Computed values

Task: estimate the r2SCAN+rVV10 shifted to the HSE06 gap result for YKGeSe$_4$ [P2$_1$].
Answer: long-wavelength index of refraction 2.40, high-frequency relative permittivity 5.74, optical constant n at 589 nm 2.57, optical birefringence (λ → ∞) 0.145, 589 nm birefringence 0.200 and threshold energy for direct absorption of 1 per micrometer 2.72 eV

Q: What does r2SCAN shifted to the HSE06 gap give for LaK$_3$Te$_2$O$_9$ [P6$_3$/mmc]?
A: The long-wavelength index of refraction is 1.75, the high-frequency relative permittivity is 3.07, the optical constant n at 589 nm is 1.78, the optical birefringence (λ → ∞) is 0.034, the 589 nm birefringence is 0.036 and the constringence is 45.

Task: estimate the r2SCAN shifted to the HSE06 gap result for AlAsO4 [I-4].
Answer: long-wavelength index of refraction 1.51, high-frequency relative permittivity 2.29, optical constant n at 589 nm 1.53, optical birefringence (λ → ∞) 0.013, 589 nm birefringence 0.013 and constringence 64
As measured, AlAsO4 (trigonal, P3121) has a refractive index of 1.596 (at 589.6 nm).

Q: What does r2SCAN+U shifted to the HSE06 gap give for Na₂Mn(CO₃)(PO₄) [#11]?
A: The long-wavelength index of refraction is 1.70, the high-frequency relative permittivity is 2.89, the optical constant n at 589 nm is 1.80, the optical birefringence (λ → ∞) is 0.211, the 589 nm birefringence is 0.303 and the threshold energy for direct absorption of 1 per micrometer is 2.68 eV.